First-principles data

1. Langmuir–Hinshelwood step HF* + O* → OH* + F* on the (110) surface of Mo precovered with 6.2 O per nm², simulation cell of 1.12 nm² in the surface plane: r2SCAN+rVV10//rev-vdW-DF2 (remark: the same calculation in rev-vdW-DF2 missed its lab check on clean surfaces' barriers) activation barrier from the separately adsorbed reactants 0.07 eV, reverse activation barrier from the separately adsorbed products 0.87 eV, energy of the transition state less that on the clean surface, both relative to the gas 0.26 eV
2. the reaction NH* + O* → OH* + N* on Al-terminated γ-TiAl(110): rev-vdW-DF2 (remark: this method missed its lab check) activation barrier from the separately adsorbed reactants 1.21 eV
3. cleavage of the AlI–Br bond in gas-phase AlBrI: ωB97M-V//ωB97X-D3(BJ) (remark: not checked against measurements) bond dissociation energy at 0 K 2.21 eV
4. Ba-doped orthorhombic Pbcn HfO2 with 3.12% of cation sites doped and charge-compensating O vacancies on 1.56% of O sites, zero stress, one Hf31BaO63 special quasirandom structure (SQS): DFT (r2SCAN) (remark: not checked against measurements) energy relative to the polar Pca21 phase 30.0 meV per formula unit
5. WO3 (P2_1/c, No. 14), In_W center: DFT (r2SCAN) (remark: this charge state isn't settled) distance from the In atom to its nearest neighbour, O (charge +1) 2.03 Å, displacement of the In atom from the lattice site (charge +1) 0.40 Å, distance from the In atom to its nearest neighbour, O (charge 0) 2.03 Å, displacement of the In atom from the lattice site (charge 0) 0.48 Å, distance from the In atom to its nearest neighbour, O (charge -3) 2.07 Å, displacement of the In atom from the lattice site (charge -3) 0.09 Å
6. ZrO2 in the tetragonal P42/nmc structure with Ni replacing 9.38% of the cations, charge-balanced by vacancies on 4.69% of the O sites, zero stress, one Zr29Ni3O61 special quasirandom structure (SQS): r2SCAN+rVV10 volume per cation site 33.05 Å³, net spin moment of the cell (from a start with parallel spins) 6 μB
7. interfacial Ru in the Cu(111)/Al2O3(0001) coincidence interface (alpha polymorph of Al2O3, Al-terminated), substituting for Cu 1.7 Å from the interface plane, one solute atom per 0.72 nm², matched at 13:4 surface cells, rotated by 13.9°, Al2O3 strained by -4.2% and -4.2%: DFT (r2SCAN) (remark: not checked against measurements; an idealized interface, with no sites tried inside the Al2O3; the cell's two interfaces act on each other across the thin layer) segregation energy from a substitutional site in bulk Cu (negative if bound) 0.18 eV
8. gas-phase reaction ZrCl4 → ZrCl3 + Cl: a collision-limit estimate on PBE0-D3(BJ) (remark: not checked against measurements) log10 of an upper bound on the high-pressure rate constant in s⁻¹ (200 °C) -34.9, log10 of an upper bound on the high-pressure rate constant in s⁻¹ (300 °C) -25.8, log10 of an upper bound on the high-pressure rate constant in s⁻¹ (400 °C) -19.4
9. reaction RuF5(g) + 5/2 chd(g) → Ru(s) + 5/2 C6H6(g) + 5 HF(g), chd: 1,3-cyclohexadiene: r2SCAN+rVV10//rev-vdW-DF2 (remark: this method missed its lab check, putting depositions too far uphill) electronic reaction energy -4.37 eV, reaction free energy with each gas at 1 bar (200 °C) -6.88 eV, reaction free energy with each gas at 1 bar (300 °C) -7.37 eV, reaction free energy with each gas at 1 bar (400 °C) -7.86 eV
10. the reaction SiFI3* → SiFI2* + I* on Si-terminated IrSi(011) (axes b < a < c): rev-vdW-DF2 (remark: this method missed its lab check; no saddle, as the path falls straight to the products; the top lies below the separated reactants or products) energy of the proposed path's top above the adsorbed reactant -0.06 eV, energy of the proposed path's top relative to the gas-phase reactant -0.88 eV
11. antiparallel BL SnS2 in the AbC AcB → AbC BaC sliding transition, compressive normal stress of 4 GPa across the layers, letters run bottom to top, capital letters denote anions: DFT (LDA) (remark: the same calculation in r2SCAN+rVV10 missed its lab check) width of a shear domain wall (Frenkel-Kontorova model) 1.90 nm
12. Pca2_1 Hf0.5Zr0.5O2 (101) slab in vacuum (8 cation layers), polar axis: c, ordering: alternate Hf/Zr planes, positive face: F⁻ added, negative face: O → F, count on each face: 2 per 37 Å² cell: r2SCAN+rVV10 (remark: not checked against measurements; it may have no barrier to the lower form; only metastable; the k-mesh can miss a band edge) electron affinity (from the bulk band edge, polarization's positive face) 1.65 eV, electron affinity (from the bulk band edge, polarization's negative face) 2.79 eV